r2SCAN run on TiSn2O6 (space group P42/mnm) finished: shear modulus = 104 GPa, Young's modulus (Y) = 270 GPa
r2SCAN run on Ba₆Co₂O₁₈PbW₃ (space group P3̄m1) finished: shear modulus = 48 GPa, Young's modulus (Y) = 128 GPa
r2SCAN run on Zr2Fe3Ni (space group P63/mmc) finished: shear modulus = 69 GPa, Young's modulus (Y) = 178 GPa
r2SCAN run on Nb₂Ni₇ (space group C2/m) finished: shear modulus = 88 GPa, Young's modulus (Y) = 233 GPa